First-principles data

crystal; space group; case; functional; remark; cleaving energy [J m-2]
In2SeS; P3m1; sheet, 3 layers; optB88-vdW; -; 0.34
2H-tantalum(IV) sulfide; -; sheet, 2-layer stack; PBE+D3(BJ); -; 0.55
rhombohedral In2TeSe; R3m, No. 160; sheet, 3-layer stack; PBE+D3(BJ); -; 0.32
In5GaSe6; Cm; sheet, 1 layer; PET-OMAD-S+D3(BJ) (machine-learned potential); -; 0.49
rhombohedral ScNbPS2; R3m, No. 160; sheet, 2-layer stack; PBE+D3(BJ); -; 0.57
trigonal MoSTe; P-3m1, No. 164; sheet, layer count 1; PBE+D3(BJ); -; 0.57
orthorhombic WMoTe4; Pmn21, No. 31; sheet, layer count 1; PBE+D3(BJ); -; 0.58
trigonal platinum(IV) sulfide; P-3m1, No. 164; sheet, 4-layer stack; PBE+D3(BJ); -; 0.62
2H-SnS2; P-3m1; sheet, 4 layers; PBE+D3(BJ); -; 0.34
rhombohedral molybdenum disulphide; -; sheet, 3-layer stack; PET-OMat-S+D3(BJ) (machine-learned potential); -; 0.50
orthorhombic hafnium pentatelluride; Cmcm, No. 63; sheet, layer count 1; PBE+D3(BJ); doubtful; 0.36
rhombohedral ScSbSeTe2; R3m, No. 160; sheet, 2-layer stack; DFT (LDA); -; 0.33
β-zirconium nitride chloride; -; sheet, 2-layer stack; PET-MAD-S 1.6+D3(BJ) (machine-learned potential); -; 0.27
monoclinic Bi4SSe5; C2/m, No. 12; sheet, layer count 1; DFT (LDA); -; 0.28
monoclinic Sn2GeSe6; C2/m, No. 12; sheet, layer count 1; r2SCAN+D3(BJ); -; 0.30
brucite-type H2FeO2; -; sheet, 3-layer stack; rev-vdW-DF2; -; 0.54
MoSeTe; R3m; sheet, 3 layers; SevenNet-0+D3(BJ) (machine-learned potential); -; 0.58
rhombohedral Sb2Se2Te; R3m, No. 160; sheet, layer count 1; optB88-vdW; doubtful: it includes the strain energy of another functional's geometry; 0.38
alpha-hafnium nitride bromide; -; sheet, layer count 1; PBE+D3(BJ); -; 0.25
monoclinic TaMoSe4; Cm, No. 8; sheet, 4-layer stack; PBE+D3(BJ); -; 0.65
monoclinic SnGeBr2I2; P2/m, No. 10; sheet, 2-layer stack; rVV10; -; 0.27
monoclinic arsenic selenide; P21/c, No. 14; sheet, layer count 1; r2SCAN+D3(BJ); -; 0.32
monoclinic indium(III) bromide; C2/m, No. 12; sheet, layer count 1; r2SCAN+D3(BJ); -; 0.18
SbAsP2; P1; sheet, 3 layers; SevenNet-l3i5+D3(BJ) (machine-learned potential); -; 0.78